## bare TiN(100), surface Ti atom (bonded to 5 N, and to Cl of the adsorbate; 0.1 Å below the adsorbate-free surface's top heavy atom; one of 3 alike) beside reacted Si(nPr)Cl3 (split into C3H7Cl2Si (on Ti) and Cl (on Ti)), coverage 0.86 per nm²
PBEsol ΔSCF on r2SCAN+rVV10 geometries results
remark: its lab check passed, but had no case like this; its calibration, in a metal, may not carry over; other products may be lower
Ti 2p3/2 core-level binding energy (CLBE, Fermi-level reference, aligned to one measured peak): 454.95 eV

## bare C54-TiSi2(001), surface Ti atom (bonded to 8 Si, and to C of the adsorbate; level with the adsorbate-free surface's top heavy atom) beside reacted SiMe3Cl (split into C3H9Si (on Si and Ti) and Cl (on Ti)), coverage 0.64 per nm²
PBEsol ΔSCF on r2SCAN+rVV10 geometries results
remark: its lab check passed, but had no case like this; the thin slab distorts; the surface is metastable, as it has a lower form; its calibration, in a metal, may not carry over; other products may be lower
Ti 2p3/2 core-level binding energy (CLBE, Fermi-level reference, aligned to one measured peak): 453.90 eV

## monoclinic HfO2(010) between TiN(001) electrodes with 7.5 more O per nm², Ti atom (bonded to 2 O at 1.87 to 2.01 Å and 5 N at 2.09 to 2.40 Å; in the electrode's outer plane) in a stack
r2SCAN ΔSCF results
remark: atoms' shifts narrowly missed their lab check; one small model of the interface
Ti 2p3/2 core-electron binding energy (CEBE) from the Fermi level, with one-line calibration to experiment: 456.26 eV
shift in Ti 2p binding energy from its average over the electrode's interior titanium atoms: 1.12 eV